## ordered TiS1.5Se0.5 (space group P3m1)
DFT-LDA results
mean density of states in a window of roughly ±0.2 eV centred on EF: 0.273 states/eV per atom

## ZrSi2CGe2 (space group Cm)
DFT (PBE) results
remark: doubtful
mean density of states in a window of roughly ±0.2 eV centred on EF: 0.324 states/eV per atom

## WNi (space group P4/mmm), -3.6% biaxial strain parallel to (001), zero out-of-plane strain
DFT (PBEsol) results
mean density of states in a window of roughly ±0.2 eV centred on EF: 0.941 states/eV per atom
mean Fermi speed: 4.164 10⁵ m/s
strain-induced change in total energy: 76.38 meV per atom
average in-plane stress (tensile positive): -28.18 GPa

## RuNbO4 (space group Cmmm), +1.6% strain applied along the [100] axis
rSCAN results
mean density of states in a window of roughly ±0.2 eV centred on EF: 0.378 states/eV per atom
spin polarisation in the vicinity of the Fermi level: -68.48 %
highest spin moment of any atom: 1.023 μB

## Fe4C (space group Pm-3m), keeping the Fe4N lattice
DFT-LDA results
remark: doubtful
mean density of states in a window of roughly ±0.2 eV centred on EF: 1.405 states/eV per atom
spin polarisation in the vicinity of the Fermi level: 59.16 %

## rock salt lanthanum phosphide (space group Fm-3m)
LDA+SOC results
remark: doubtful
mean density of states in a window of roughly ±0.2 eV centred on EF: 0.115 states/eV per atom

## La2PtSi6 (space group Amm2), -2.4% isotropic strain within the (001) plane
DFT (PBE) results
mean density of states in a window of roughly ±0.2 eV centred on EF: 0.344 states/eV per atom

## L12 hafnium trialuminide (space group Pm-3m)
DFT (PBE) results
mean density of states in a window of roughly ±0.2 eV centred on EF: 0.458 states/eV per atom

## ThFe2 (space group Fd-3m), at p = 12 GPa
DFT (r2SCAN) results
mean density of states in a window of roughly ±0.2 eV centred on EF: 1.032 states/eV per atom
spin polarisation in the vicinity of the Fermi level: -49.17 %
highest spin moment of any atom: 2.267 μB

## ordered NiS0.5Se0.5 (space group P4mm)
PBE+D3(BJ) results
mean density of states in a window of roughly ±0.2 eV centred on EF: 1.139 states/eV per atom
mean Fermi speed: 3.184 10⁵ m/s

## InCuF2Cl2 (space group P4mm), keeping the LuCuF2Cl2 lattice
vdW-DF-cx results
mean density of states in a window of roughly ±0.2 eV centred on EF: 0.224 states/eV per atom

## AgLiO (space group P4/mmm)
DFT (PBE) results
mean density of states in a window of roughly ±0.2 eV centred on EF: 0.109 states/eV per atom
Hill shear modulus: 33.57 GPa
Young's modulus (Voigt–Reuss–Hill average): 87.96 GPa
elastic modulus C11: 138.6 GPa
elastic modulus C12: 9.80 GPa
elastic modulus C13: 36.54 GPa

## Pt2Ni2GeSi3 (space group Pm)
DFT (PBE) results
mean density of states in a window of roughly ±0.2 eV centred on EF: 0.272 states/eV per atom

## Hf3TiN4 (space group C2/m), -1.5% biaxial strain in the (010) plane
DFT (PBE) results
mean density of states in a window of roughly ±0.2 eV centred on EF: 0.371 states/eV per atom
strain-induced change in total energy: 8.257 meV per atom
average in-plane stress (tensile positive): -7.996 GPa

## ZrHfSi2 (space group P21/m), on the lattice of ZrTiSi2
WC results
mean density of states in a window of roughly ±0.2 eV centred on EF: 0.237 states/eV per atom

## GaAlNAs (space group R3m)
DFT (r2SCAN) results
mean density of states in a window of roughly ±0.2 eV centred on EF: 0.114 states/eV per atom

## Ga (space group Cmce)
PBE+D3 results
mean density of states in a window of roughly ±0.2 eV centred on EF: 0.212 states/eV per atom

## Ni2Zn2PAs (space group P4mm)
DFT (r2SCAN) results
mean density of states in a window of roughly ±0.2 eV centred on EF: 0.413 states/eV per atom

## Ge5Si2C (space group P3m1), -1% biaxial strain in the (0001) plane
GFN1-xTB (tight binding) results
mean density of states in a window of roughly ±0.2 eV centred on EF: 0.154 states/eV per atom
strain-induced change in total energy: 2.169 meV per atom
average in-plane stress (tensile positive): -1.703 GPa

## ReSSe, 2D slab
DFT (PBEsol) results
mean density of states in a window of roughly ±0.2 eV centred on EF: 0.548 states/eV per atom
highest spin moment of any atom: 0.000 μB
spin polarisation in the vicinity of the Fermi level: 14.88 %

## TaTiC2 (space group R-3m)
DFT (PBE) results
mean density of states in a window of roughly ±0.2 eV centred on EF: 0.303 states/eV per atom
mean Fermi speed: 6.624 10⁵ m/s

## 3R-tantalum disulfide
DFT-LDA results
mean density of states in a window of roughly ±0.2 eV centred on EF: 0.729 states/eV per atom
mean Fermi speed: 2.871 10⁵ m/s

## Zr3CN (space group R-3), -1.6% strain applied along the [0001] axis
DFT (r2SCAN) results
mean density of states in a window of roughly ±0.2 eV centred on EF: 0.709 states/eV per atom
strain-induced change in total energy: 3.610 meV per atom
σ (uniaxial, tension positive): -4.827 GPa

## WHfS3Se (space group P3m1)
DFT (r2SCAN) results
mean density of states in a window of roughly ±0.2 eV centred on EF: 0.238 states/eV per atom

## BiRuO3 (space group R3c)
DFT (PBE) results
mean density of states in a window of roughly ±0.2 eV centred on EF: 0.695 states/eV per atom
Hill shear modulus: 52.56 GPa
Young's modulus (Voigt–Reuss–Hill average): 140.5 GPa
elastic modulus C11: 267.0 GPa
elastic modulus C12: 187.3 GPa
elastic modulus C13: 98.81 GPa

## Au4Ag (space group C2/m), +0.5% strain applied along the [010] axis
DFT (PBEsol) results
mean density of states in a window of roughly ±0.2 eV centred on EF: 0.273 states/eV per atom
strain-induced change in total energy: 0.078 meV per atom
σ (uniaxial, tension positive): 0.278 GPa

## AuAg (space group R-3m)
DFT (PBE) results
mean density of states in a window of roughly ±0.2 eV centred on EF: 0.290 states/eV per atom
mean Fermi speed: 13.19 10⁵ m/s

## β-strontium disilicide, -2.4% strain applied along the [001] axis
DFT (PBE) results
mean density of states in a window of roughly ±0.2 eV centred on EF: 0.310 states/eV per atom
strain-induced change in total energy: 5.745 meV per atom
σ (uniaxial, tension positive): -3.430 GPa

## GdPtHgMg (space group F-43m), at p = 1.5 GPa
DFT (PBE) results
mean density of states in a window of roughly ±0.2 eV centred on EF: 0.610 states/eV per atom
spin polarisation in the vicinity of the Fermi level: -5.08 %
highest spin moment of any atom: 6.966 μB

## niobium carbide (space group P-6m2)
DFT-LDA results
mean density of states in a window of roughly ±0.2 eV centred on EF: 0.790 states/eV per atom
mean Fermi speed: 3.769 10⁵ m/s

## Co2Au2In3Al3 (space group Pm), +2.4% isotropic strain within the (001) plane
DFT (PBE) results
mean density of states in a window of roughly ±0.2 eV centred on EF: 0.333 states/eV per atom
strain-induced change in total energy: 9.170 meV per atom
average in-plane stress (tensile positive): 3.474 GPa

## FeCoSeTe, 2D slab
DFT-LDA results
remark: doubtful
mean density of states in a window of roughly ±0.2 eV centred on EF: 0.516 states/eV per atom